Computed values

monoclinic La<sub>3</sub>CoC<sub>4</sub> (No. 12) by r2SCAN+rVV10 => heat of formation -0.33 eV atom⁻¹
tetragonal Ni<sub>2</sub>CuZn<sub>2</sub>Bi (No. 129) by DFT-r2SCAN => heat of formation -0.06 eV atom⁻¹
cubic Ca<sub>6</sub>ZrO<sub>8</sub> (No. 225) by r2SCAN0 => heat of formation -3.34 eV atom⁻¹
MgB3N (Immm) by DFT-r2SCAN => heat of formation -0.42 eV atom⁻¹
orthorhombic La<sub>3</sub>Bi<sub>9</sub>O<sub>16</sub>(NO<sub>3</sub>)<sub>4</sub> (No. 25) by DFT-HSE06 => heat of formation -1.35 eV atom⁻¹
tetragonal RbLiGaSbTeO<sub>8</sub> (No. 81) by DFT-PBEsol => heat of formation -1.57 eV atom⁻¹
orthorhombic Sc<sub>2</sub>BO (No. 63) by DFT-r2SCAN => heat of formation -1.87 eV atom⁻¹
trigonal Hf<sub>3</sub>B<sub>2</sub>Te (No. 164) by DFT-r2SCAN => heat of formation -0.72 eV atom⁻¹
hexagonal W<sub>3</sub>B<sub>2</sub>C<sub>2</sub> (No. 194) by DFT-r2SCAN => heat of formation -0.18 eV atom⁻¹
triclinic Ba<sub>4</sub>Mn<sub>4</sub>VO<sub>3</sub>(PO<sub>4</sub>)(P<sub>2</sub>O<sub>7</sub>)<sub>3</sub> (No. 1) by r2SCAN+U => heat of formation -2.78 eV atom⁻¹
rhombohedral In<sub>3</sub>GaO<sub>6</sub> (No. 146) by DFT-r2SCAN => heat of formation -1.87 eV atom⁻¹
monoclinic KNbSiO<sub>5</sub> (No. 14) by DFT-r2SCAN => heat of formation -2.83 eV atom⁻¹
Cs4Ga2(NH2)(OH)2F7 (P1) by DFT-HSE06 => heat of formation -2.05 eV atom⁻¹
monoclinic Rb<sub>2</sub>Hf<sub>6</sub>C<sub>3</sub>O<sub>6</sub> (No. 14) by DFT-r2SCAN => heat of formation -2.34 eV atom⁻¹
cubic Sc<sub>4</sub>GeP<sub>3</sub> (No. 221) by DFT-r2SCAN => heat of formation -1.40 eV atom⁻¹
tetragonal KLiO (No. 129) by DFT-r2SCAN => heat of formation -1.56 eV atom⁻¹